| Formula | Symmetry | Case | Theory | Remark | Result |
|---|---|---|---|---|---|
| MgZnO2 | P3m1 | - | MACE-MPA-0+D3(BJ) (machine-learned potential) | - | energy relative to the ordered P-3m1 structure -0.348 meV atom⁻¹ |
| WMo2N3 | P-6m2 | - | r2SCAN | doubtful: it includes the strain energy of another functional's geometry | energy relative to the ordered P-3m1 structure 2.312 meV atom⁻¹ |
| NbMo3N4 | P-6m2 | P-6m2 order with 12% unlike pairs | PBEsol | doubtful: it includes the strain energy of another functional's geometry | energy relative to the ordered P-3m1 structure -0.209 meV atom⁻¹ |
| YInN2 | R-3m | - | PET-MAD-S 1.6+D3(BJ) (machine-learned potential) | - | energy relative to the ordered P-3m1 structure -28.39 meV atom⁻¹ |
| Mg2ZnO3 | P-6m2 | - | r2SCAN | - | energy relative to the ordered P-3m1 structure -2.486 meV atom⁻¹ |
| Zr4Al2CN | P-31m | - | PBE | doubtful: it includes the strain energy of another functional's geometry | energy relative to the ordered P-3m1 structure -17.38 meV atom⁻¹ |
| TiWAlC | P-6m2 | P-6m2 order with 33% unlike pairs | PBE | doubtful: it includes the strain energy of another functional's geometry | energy relative to the ordered P-3m1 structure -62.86 meV atom⁻¹ |
| NbTiAlC | P63mc | - | PBE | doubtful: it includes the strain energy of another functional's geometry | energy relative to the ordered P-3m1 structure -22.45 meV atom⁻¹ |
| Sc2Ge2Te5 | P3m1 | P3m1 order with 29% unlike pairs | LDA | doubtful: it includes the strain energy of another functional's geometry | energy relative to the ordered P-3m1 structure 22.17 meV atom⁻¹ |
| Mo2ZrN3 | P-6m2 | - | RPBE | doubtful: it includes the strain energy of another functional's geometry | energy relative to the ordered P-3m1 structure 2.238 meV atom⁻¹ |
| LiSbTe2 | C2 | - | HSE06 | doubtful: it includes the strain energy of another functional's geometry | energy relative to the ordered P-3m1 structure 17.45 meV atom⁻¹ |
| NbMo2N3 | P-6m2 | - | PBE | doubtful: it includes the strain energy of another functional's geometry | energy relative to the ordered P-3m1 structure 1.925 meV atom⁻¹ |
| ordered Sc0.5In0.5N | R-3m | - | PET-OMat-S+D3(BJ) (machine-learned potential) | - | energy relative to the ordered P-3m1 structure 19.15 meV atom⁻¹ |
| CaMgCl4 | P2/m | - | HSE06 | doubtful: it includes the strain energy of another functional's geometry | energy relative to the ordered P-3m1 structure -16.77 meV atom⁻¹ |
| ScCu2GaO4 | P-31m | - | PBEsol | - | energy relative to the ordered P-3m1 structure 6.137 meV atom⁻¹; directionally averaged hole effective mass (harmonic mean) 2.146 mₑ |
| Cu2AlGaO4 | P312 | - | PBE0 | doubtful: it includes the strain energy of another functional's geometry | energy relative to the ordered P-3m1 structure -4.145 meV atom⁻¹ |